{"formula": "Cu₂CoFe₃P₆O₂₄", "sg": "P1, #1", "xc": "r2SCAN+U", "average Bader charge of Cu [e]": 1.38, "average Bader charge of Co [e]": 1.89, "average Bader charge of Fe [e]": 2.07, "average Bader charge of P [e]": 3.90, "average Bader charge of O [e]": -1.43}
{"formula": "AuHf₂", "sg": "I4/mmm, #139", "xc": "r²SCAN", "average interband contribution to Im(ε) in the 800–2500 nm range": 31}
{"formula": "Pu₂ScCaO₈", "sg": "Pmmn, #59", "xc": "r²SCAN", "spontaneous magnetization [T]": 0.35}
{"formula": "Co₁₇Yb₂", "sg": "P6₃/mmc, #194", "xc": "r²SCAN", "density of states at the Fermi level with spin-orbit coupling [per eV per atom]": 1.16}
{"formula": "Pd5Zn3", "sg": "Pbam", "xc": "r²SCAN", "electronic density of states at the Fermi level N(EF) [per eV per atom]": 0.26}
{"formula": "MoVSr₄O₈", "sg": "C2/m, #12", "xc": "r2SCAN+U", "C46 [GPa]": -2.6}
{"formula": "ScMgCuS₃", "sg": "P2₁/m, #11", "xc": "r²SCAN", "shear modulus [GPa]": 21.6, "E-modulus [GPa]": 59.0, "Poisson's ratio": 0.36, "crystallographic density Dx [g cm⁻³]": 3.54, "B [GPa]": 71.9, "universal anisotropy index A^U": 8.8}
{"formula": "CoKF₄", "sg": "Cmcm, #63", "xc": "r2SCAN+U", "E_above_hull [meV per atom]": 9, "crystallographic density Dx [g cm⁻³]": 3.26}
{"formula": "Cs5CdNi4F15", "sg": "P63/mmc", "xc": "r2SCAN+U", "5p-projected electron count per Cs site in the occupied bands": 6.0, "centroid of the occupied Cs 5p PDOS (E_VBM = 0) [eV]": -5.34, "4d-projected electron count per Cd site in the occupied bands": 10, "centroid of the occupied Cd 4d PDOS (E_VBM = 0) [eV]": -5.74, "3d-projected electron count per Ni site in the occupied bands": 8.2, "centroid of the occupied Ni 3d PDOS (E_VBM = 0) [eV]": -1.64}
{"formula": "C3H7O5P", "sg": "P21/c", "xc": "r2SCAN + spin-orbit coupling", "r2SCAN gap with SOC [eV]": 5.60}
{"formula": "NaSrVO4", "sg": "P21/c", "xc": "r²SCAN", "energy spacing of the two uppermost valence bands [eV]": 0.03}
{"formula": "Zn₃NiLa₂Ge₄", "sg": "P4̄m2, #115", "xc": "r²SCAN", "formation energy per atom [eV atom⁻¹]": -0.6}
{"formula": "GaSc₄N₃", "sg": "P6₃/mmc, #194", "xc": "r²SCAN", "average volume per atom [A^3/atom]": 14}
{"formula": "olivine FeMnSiO₄", "xc": "r2SCAN+U shifted to the HSE06 gap", "absorption threshold for vertical transitions at α = 1 μm⁻¹ [eV]": 4.08, "calculated E_onset − Eg [eV]": 1.05, "absorption threshold for vertical transitions at α = 10 μm⁻¹ [eV]": 4.72, "absorption coefficient at 589 nm from direct transitions [per μm]": 0.00, "ideal PCE at 0.5 μm absorber thickness (direct transitions only) [%]": 0.3}
{"formula": "Ni₈ScCa₃", "sg": "R3m, #160", "xc": "r²SCAN", "formation energy per atom [eV atom⁻¹]": -0.2}
{"formula": "In₂Pt₃Pd₃", "sg": "Pmmm, #47", "xc": "r²SCAN", "first-neighbor distance r(Pd–In) [Å]": 2.81, "distance between nearest platinum atoms [Å]": 2.81, "first-neighbor distance r(Pd–Pt) [Å]": 2.82}
{"formula": "Bi₃Sr₂Ba₃", "sg": "P6₃/mcm, #193", "xc": "r2SCAN+rVV10", "bulk/shear modulus ratio": 1.48, "speed of longitudinal sound waves [km/s]": 2.97, "transverse sound velocity [km/s]": 1.77, "mean sound velocity vm [km/s]": 1.96, "Debye temperature [K]": 168, "κL,min [W m-1 K-1]": 0.30}
{"formula": "Cu₄NaAs₂", "sg": "R3̄m, #166", "xc": "r²SCAN", "average QTAIM atomic volume of Na [Å3]": 9.7, "average QTAIM atomic volume of Cu [Å3]": 12.8, "average QTAIM atomic volume of As [Å3]": 26.3}
{"formula": "Ca₂MgWO₆ (calcium magnesium tungstate)", "sg": "I4/m, #87", "xc": "r²SCAN", "r2SCAN band gap without spin-orbit coupling [eV]": 3.68}
{"formula": "C3H5NO3", "sg": "P21/c", "xc": "r2SCAN+rVV10", "C11 [GPa]": 125, "C12 [GPa]": 2.2, "C13 [GPa]": 2.9, "C22 [GPa]": 32.0, "C23 [GPa]": 12.1, "C33 [GPa]": 23.0}
{"formula": "BiInNi₂Zr₂", "sg": "I4̄2d, #122", "xc": "r²SCAN", "first-neighbor distance r(Zr–Ni) [Å]": 2.64, "first-neighbor distance r(Ni–Bi) [Å]": 2.67, "first-neighbor distance r(Ni–In) [Å]": 2.68}
{"formula": "Np3Si2", "sg": "P4/mbm", "xc": "r²SCAN", "formation energy per atom [eV atom⁻¹]": -0.5}
{"formula": "C₈H₆N₂", "sg": "P2₁2₁2₁, #19", "xc": "r2SCAN+rVV10", "m*h,b [m_0]": 2.1, "m*h,∥c [m_0]": 5.6, "a-axis hole effective mass [m_0]": 9.6}
{"formula": "NpFeO₄", "sg": "P2₁/c, #14", "xc": "r2SCAN+U", "magnetization M [μB per atom]": 0.0}
{"formula": "ZnCaBa", "sg": "I4mm, #107", "xc": "r²SCAN", "imaginary part of the interband dielectric function at 0.5 eV": 45, "imaginary part of the interband dielectric function at 0.75 eV": 45, "imaginary part of the interband dielectric function at 1 eV": 30, "imaginary part of the interband dielectric function at 1.25 eV": 22, "imaginary part of the interband dielectric function at 1.5 eV": 19, "imaginary part of the interband dielectric function at 2 eV": 12}
{"formula": "C₁₆H₂₀Mo₆N₆O₂₂Zn", "sg": "P1̄, #2", "xc": "r2SCAN+rVV10", "bulk/shear modulus ratio": 2.04, "speed of longitudinal sound waves [km/s]": 4.35, "transverse sound velocity [km/s]": 2.37, "mean sound velocity vm [km/s]": 2.65, "Debye temperature [K]": 362, "κL,min [W m-1 K-1]": 1.1}
{"formula": "Ni₂SrSi₃", "sg": "Cmcm, #63", "xc": "r²SCAN", "zz component of the Sr electric-field-gradient tensor in its principal axis system [×10²¹ V/m²]": -5.43, "quadrupole asymmetry parameter for strontium": 0.26, "magnitude of e²qQ/h at the Sr site [MHz]": 40.1, "frequency of the uppermost Sr NQR line [MHz]": 6.64, "zz component of the Ni electric-field-gradient tensor in its principal axis system [×10²¹ V/m²]": -2.56, "quadrupole asymmetry parameter for nickel": 0.29}
{"formula": "RuTaB", "sg": "Pbam, #55", "xc": "r²SCAN", "average volume per atom [A^3/atom]": 12}
{"formula": "YBaF₅", "sg": "P2₁/m, #11", "xc": "r²SCAN", "m*h,b [m_0]": 1.6, "[101̄] hole mass [m_0]": 5.9}
{"formula": "W₂Nb₄Ta₃", "sg": "C2/m, #12", "xc": "r²SCAN", "electronic density of states at the Fermi level N(EF) [per eV per atom]": 1.04}
{"formula": "AlAg₃Te₃", "sg": "P2₁/c, #14", "xc": "r2SCAN+rVV10", "centroid of the occupied Te 5p PDOS (E_VBM = 0) [eV]": -2.56}
{"formula": "NpTb₂Cs₂Se₆", "sg": "C2/m, #12", "xc": "r2SCAN+rVV10", "first-neighbor distance r(Np–Se) [Å]": 2.83, "first-neighbor distance r(Tb–Se) [Å]": 2.88, "first-neighbor distance r(Cs–Se) [Å]": 3.59}